1. In_4 cluster on the clean GaN(10-10) surface, without surface reaction: HSE06+D3(BJ)//r2SCAN+rVV10 (remark: the same calculation in r2SCAN+rVV10 missed its lab check) energy of the heaped or upright form less the flat-lying form 1.18 eV
2. NH(ads) on TiN(100), mixed N–Ti termination, cell cross-section 1.07 nm^2: rev-vdW-DF2 (remark: the surface itself rearranges; may be far too high, as forms that rebuild the surface were set aside) eΦ at an adsorbate coverage of 7.5 per nm² 4.13 eV, mean net charge per adsorbate from Bader analysis, coverage 7.5 per nm² -0.70 e
3. amorphous In-Ga mixed oxide with a molar In-to-Ga ratio of 3:1, In atom (bonded to 6 O at 2.02 to 2.36 Å), no defects, quench #1: HSE06 on r2SCAN geometries (remark: such values missed their lab check, which had only other elements; a learned potential made the glass; the sign means little, as η is near 1) ¹¹⁵In C_Q 259 MHz
4. cluster of 3 Rh atoms on the bare monoclinic HfO2(-111) surface, without surface reaction: DFT (PBEsol) (remark: the same calculation in r2SCAN+rVV10 missed its lab check) energy of the heaped or upright form less the flat-lying form 0.13 eV
5. adatom-reconstructed clean Si(111)-2×2, reaction Si2H6(g) → SiH3* + SiH3* (dissociative adsorption; SiH3 goes to the Si adatom and SiH3 to the Si rest atom) at an adatom and the nearest rest atom (bare Si and bare Si), periodic surface cell, 1.54 nm²: RPBE//r2SCAN+rVV10 (remark: not checked against measurements) ΔE_ads before reaction (negative if bound) 0.19 eV, E_rxn (product vs. separated reactants) -1.48 eV
6. 4H-SiC (P63mc), Cu on Si's site, in its lowest form at each charge: DD-r2SCAN (remark: not checked against measurements) V_rel (q = -1, EF = VBM) 3.8 Å³, relaxation volume ΔV_rel of the -1 charge state, Fermi energy at the conduction band edge 3.3 Å³, strain derivative of the defect formation energy, dE_f/dε, for biaxial tension in the (001) plane, q = -1, EF at the VBM 0 meV/%, ∂E_form/∂ε for [100] uniaxial loading with free lateral relaxation, tensile strain positive, charge -1, Fermi energy at the VBM 0 meV/%
7. amorphous In-Ga-Zn oxide (In:Ga:Zn = 1:3:6), Ga atom (neighbours O at 1.91, 1.92 and 1.93 Å; H at 1.73 Å; nearest metal Zn at 2.61 Å; 1.73 Å from the defect) with the most spin in its sphere at an O vacancy holding one H (charge 0; as H on metal; the missing O was bonded to 2 Ga and 1 Zn; nearest metals Ga at 1.8 Å, Zn at 2.0 Å, Ga at 2.4 Å, Zn at 2.5 Å and Zn at 3.1 Å): r2SCAN meta-GGA (remark: a learned potential made the glass; it may ionize in a larger cell; this form is never the stable one in HSE06) s-orbital spin population in the atom's PAW sphere 0.053 electrons, on-site p spin magnetisation within the PAW radius 0.076 electrons, d spin density integrated over the atom's PAW sphere 0.016 electrons
8. an isolated pair of neutral Ga and Zr atoms, lowest electronic state found, the interaction energy over the bare nuclei's repulsion: scalar-relativistic r2SCAN (remark: not checked against measurements; r2SCAN's free Zr atom has a configuration that isn't the lowest in CCSD(T)) Coulomb screening factor for atoms 1.6 Å apart 0.000972, Coulomb screening factor for atoms 1.8 Å apart 0.000399, Coulomb screening factor for atoms 2 Å apart 8.7e-05, Coulomb screening factor for atoms 2.2 Å apart -0.000135, Coulomb screening factor for atoms 2.4 Å apart -0.000250
9. wurtzite AlN with Mg on 12.5% of the cation sites and Zr on 12.5% of the cation sites, with the dopants filling adjacent basal planes in turn, stress-free, Al36Mg6Zr6N48 cell: r2SCAN meta-GGA (remark: the same calculation in r2SCAN+rVV10 missed its lab check) optical dielectric constant normal to the c-axis 4.83, εzz^∞ (z ∥ c) 4.83
10. α-cristobalite SiO2(101) with 4.9 NH2 per nm², C atom (in C3H9Si; bonded to 3 H and Si; one of 3 alike) of the adsorbed product of the step N-H* + SiMe3(NMe2) → N-SiMe3* + HNMe2, coverage 0.61 per nm²: r2SCAN ΔSCF on r2SCAN+rVV10 geometries (remark: not checked against measurements; one of several forms of this termination; the surface is metastable, as it has a lower form; the product may have lower forms) shift in carbon 1s binding energy from its value for C bonded to 3 H and one Si in N,N-dimethyltrimethylsilylamine vapour -1.11 eV, initial-state contribution to ΔEB(C 1s), referenced to the C site with one Si and 3 H neighbors in (CH3)3SiN(CH3)2(g) -0.46 eV, relaxation contribution to the C 1s XPS chemical shift (referenced to C with 3 H and one Si as bonded neighbors in TMSDMA vapor) -0.65 eV
11. amorphous In-Ga-Zn oxide (In:Ga:Zn = 5:1:3), O atom (bonded to 1 In, 2 Ga and 1 Zn at 1.83 to 2.32 Å), defect-free, quenched sample 1: HSE06 on r2SCAN geometries (remark: such values missed their lab check; a learned potential made the glass) ¹⁷O QCC (C_Q) 3.15 MHz
12. Ga–P bond scission in Ga(OH)2(H2O)-PH2, a molecular model of GaP, via acidic hydrolysis with H3O⁺ in water, reactants plus 2 explicit H2O, etchant conc. 1 M, hydrolysis route: ωB97M-V/SMD//B3LYP-D4 (remark: this method missed its lab check; includes the metal's uptake of water; the metal may hold too few waters) electronic energy of the entrance-channel complex relative to the separated-reactant asymptote -88.2 kJ mol⁻¹, electronic energy of the first transition state relative to the separated reactants (3 H transfers) -10.3 kJ/mol, electronic energy of the exit-channel complex relative to the separated-reactant asymptote -63.7 kJ mol⁻¹
13. Hf (P63/mmc), O diffusing interstitially, along the fastest diffusion direction, nearly isotropic: r2SCAN + harmonic transition-state theory (remark: this method missed its lab check on diffusivities) base-10 logarithm of the diffusivity D (m²/s) at 100 °C -36.3, base-10 logarithm of the diffusivity D (m²/s) at 400 °C -22.9, base-10 logarithm of the diffusivity D (m²/s) at 800 °C -16.6, activation energy for diffusion from the Arrhenius slope at 400 °C 2.23 eV, log10 of the diffusion pre-exponential factor D0 (m²/s) at 400 °C -6.2
14. BN (F-43m), slip by 1/2[1-10] on (111), in the shuffle set, under 3% tensile strain along the plane's normal, counting the work against that constant stress: HSE06 on r2SCAN geometries (remark: not checked against measurements; the crystal is soft or unstable, so it depends on the cell's height) unstable SFE with both in-plane and out-of-plane relaxation 6479 mJ/m²
15. bare Ru(0001), (diisopropylamino)silane adsorbed on a full inhibitor layer of aniline (bound by aniline → C6H6N* + ½ H2; 1.9 per nm²), less one molecule per cell,, 1.57 nm² cell: optB88-vdW//r2SCAN+rVV10 (remark: not checked against measurements) E_ads of the molecule (negative = bound) -3.11 eV
16. gaseous GaH2(NMe2), name: (dimethylamido)dihydridogallium: ωB97M-V//ωB97X-D3(BJ) E(cation, optimized) − E(cation, neutral geometry) -0.38 eV
17. the gas-phase ion-pair formation e⁻ + ClF5 → ClF4⁺ + F⁻ + e⁻: ωB97M-V//ωB97X-D3(BJ) (remark: not checked against measurements) Eth (thermochemical, 0 K) 9.41 eV
18. amorphous In-Zn mixed oxide with a molar In-to-Zn ratio of 5:1, O atom (bonded to 3 In; 3.49 Å from the defect) at interstitial H (charge +1; as a hydroxyl; nearest metals In at 2.5 Å, In at 2.7 Å, In at 2.8 Å, In at 2.8 Å and In at 2.9 Å): LAK on r2SCAN geometries (remark: such values missed their lab check; a learned potential made the glass) ¹⁷O QCC (C_Q) 4.40 MHz
19. two-atom system of uncharged He and Xe in free space, collision treated classically, repulsive wall only, lowest state found, as a function of relative translational energy: scalar-relativistic Hartree-Fock (remark: the same calculation in r2SCAN missed its lab check on noble gases' repulsion below 80 eV) momentum-transport cross section for collisions at 100 eV 2.08 Å², momentum-transport cross section for collisions at 300 eV 1.01 Å², momentum-transport cross section for collisions at 1000 eV 0.390 Å², momentum-transport cross section for collisions at 3000 eV 0.144 Å²
20. Ru + NH3 dissociation channel of the isolated Ru(NH3) molecule: PBE0-D3(BJ)//ωB97X-D3(BJ) (remark: not checked against measurements; a ground state's spin is unsure; an atom's spin-orbit lowering may be too small) ΔE_diss(0 K) 0.41 eV
21. wurtzite GaN alloyed with Y at 4.17% of the cation sites, relaxed lattice parameters and positions (zero stress), one Ga46Y2N48 SQS, no configurational averaging: HSE06 hybrid DFT (remark: the same calculation in r2SCAN+rVV10 missed its lab check) optical dielectric constant normal to the c-axis 5.17, εzz^∞ (z ∥ c) 5.30
22. hydroxylated monoclinic ZrO2(-111), with 4.5 bridging OH per nm², C atom (in C4H12NSi; bonded to 3 H and C; one of 2 alike) of the adsorbed product of the step O-H* + SiH2(NEt2)2 → O-SiH2(NEt2)* + HNEt2, coverage 0.75 per nm²: r2SCAN ΔSCF on r2SCAN+rVV10 geometries (remark: its lab check passed, but had no case like this; the product may have lower forms) carbon 1s ionisation energy referred to the adsorbate-free surface's vacuum level after calibration against a single measured line 289.62 eV
23. reaction MoO2(acac)2* + H* → MoO2(acac)* + Hacac* on Mo(110), Hacac: acetylacetone (enol), acac: acetylacetonate: harmonic transition-state theory on rev-vdW-DF2 (remark: this method missed its lab check on barriers; the saddle is only one stage's, and another may be higher; DFT didn't follow the whole path) log10(kf/s⁻¹) at 200 °C, per site at unit coverages -5.1, log10(kf/s⁻¹) at 300 °C, per site at unit coverages -1.9, log10(kf/s⁻¹) at 400 °C, per site at unit coverages 0.4, log10(k_rev/s⁻¹) at 300 °C, per site at unit coverages -2.4
24. the gas-phase reaction Pt(PF3)4 → Pt(PF3)3 + PF3: CCSD(T)//PBE0-D3(BJ) (remark: not checked against measurements) bond dissociation enthalpy (BDE) at 298 K 112.0 kJ mol⁻¹